compound	space group	case	functional	remark	result
InGaZnO4	R3m	Mg substituting for Ga (Mg_{Ga}), 1 in 4	r2SCAN+rVV10	-	net spin magnetisation per cell 0.996 μ_B; max. atomic spin moment ms 0.163 μ_B
AgCrTiS4	P2/m	Cd substituting for Ag (site 1 of 2), 1 in 4	DFT (PBEsol)	doubtful: the moment doesn't fit the electron count, so bands are partly filled on this k-mesh	net spin magnetisation per cell 11.47 μ_B; max. atomic spin moment ms 2.502 μ_B
BaNi4O8	R-3m	Co substituting for Ni (site 1 of 2), 6.25% Co	HSE12s	-	net spin magnetisation per cell 7 μ_B; max. atomic spin moment ms 1.664 μ_B
In2Ga2SSe3	P3m1	Zn substituting for In (Zn_{In}) (next to 1 In and 3 S), 1 in 8	HSE06 hybrid DFT	doubtful	net spin magnetisation per cell 0.500 μ_B; max. atomic spin moment ms 0.079 μ_B
MgZnSe2	P3m1	neutral Zn vacancy (V_{Zn}) (site 3 of 3), 36-atom cell	PBEsol+D3(BJ)	-	net spin magnetisation per cell 1.978 μ_B; max. atomic spin moment ms 0.446 μ_B
FrAuCl3	I4/mmm	Zn substituting for Au (4-fold site), 1 in 8	HSEsol	doubtful	net spin magnetisation per cell 1 μ_B
Cd3ZnSn2O8	Imm2	neutral Cd-on-Sn antisite (Cd_{Sn}), 28-atom cell	r2SCAN meta-GGA	-	net spin magnetisation per cell 2 μ_B; max. atomic spin moment ms 0.374 μ_B
MgSiO3 ilmenite	-	As substituting for Si (As_{Si}), 1 in 8	mBEEF	-	net spin magnetisation per cell 0.999 μ_B; max. atomic spin moment ms 0.274 μ_B
wurtzite-stannite Cu2CdSiS4	-	vanadium substituting for Si, 1 in 4	DFT (PBEsol)	-	net spin magnetisation per cell 1 μ_B; max. atomic spin moment ms 0.926 μ_B
TiS3	P2_1/m	Cr substituting for S (Cr_{S}) (site 3 of 3), 1 in 24	rVV10	-	net spin magnetisation per cell 4 μ_B; max. atomic spin moment ms 2.838 μ_B
Ba2GaNbO6	P4/mmm	neutral Ba vacancy, 30-atom cell	DFT (PBEsol)	doubtful: the moment doesn't fit the electron count, so bands are partly filled on this k-mesh	net spin magnetisation per cell 1.493 μ_B; max. atomic spin moment ms 0.244 μ_B
BaTiN2	P4/nmm	neutral N vacancy (V_{N}) (4-fold site), 32-atom cell	r2SCAN meta-GGA	doubtful	net spin magnetisation per cell 0.111 μ_B; max. atomic spin moment ms 0.012 μ_B